Calculated properties

Within PET-OMat-S (machine-learned potential), ScGaAl2N4 (P3m1) (+1% uniaxial strain along [0001]) is found to have an average lattice thermal conductivity at 300 K of 66.66 W m-1 K-1, a lattice thermal conductivity κ_⊥ (normal to c) at 300 K of 84.44 W m-1 K-1, a c-axis κ_lat at 300 K of 31.09 W m-1 K-1 and an average lattice thermal conductivity of the isotopically pure crystal at 300 K of 68.07 W m-1 K-1.

the magnesium zinc oxide Mg2ZnO3 (Immm) (+2.4% shear, axes [010] and [100]) was studied in PET-MAD-S 1.6 (machine-learned potential), where its average lattice thermal conductivity at 300 K equals 14.42 W m-1 K-1 and its average lattice thermal conductivity of the isotopically pure crystal at 300 K equals 14.77 W m-1 K-1.

Ga6PAs5 (P3m1) was studied in PBEsol (remark: doubtful), where its average lattice thermal conductivity at 300 K equals 26.95 W m-1 K-1, its lattice thermal conductivity κ_⊥ (normal to c) at 300 K equals 30.05 W m-1 K-1, its c-axis κ_lat at 300 K equals 20.74 W m-1 K-1 and its average lattice thermal conductivity of the isotopically pure crystal at 300 K equals 27.39 W m-1 K-1.

Within PET-MAD-S 1.6 (machine-learned potential), the magnesium zinc oxide MgZnO2 (P3m1) (superlattice period 2 + 2) is found to have an average lattice thermal conductivity at 300 K of 33.49 W m-1 K-1, a lattice thermal conductivity κ_⊥ (normal to c) at 300 K of 40.45 W m-1 K-1, a c-axis κ_lat at 300 K of 19.58 W m-1 K-1 and an average lattice thermal conductivity of the isotopically pure crystal at 300 K of 36.18 W m-1 K-1.